First-principles data

tetragonal WO3 (space group P4/ncc, tetragonal), W-site Lu (Lu_{W}), substituted fraction x = 1/8; r2SCAN meta-GGA; total spin magnetic moment of the cell: 3 Bohr magnetons; maximum atom-resolved spin moment: 1.177 Bohr magnetons
ordered Sc0.5In0.125Ga0.375N (space group P3m1, trigonal), neutral Sc vacancy defect (Vac_{Sc}) (site 4 of 4), supercell of 48 atoms; DFT (PBEsol); total spin magnetic moment of the cell: 2.999 Bohr magnetons; maximum atom-resolved spin moment: 0.571 Bohr magnetons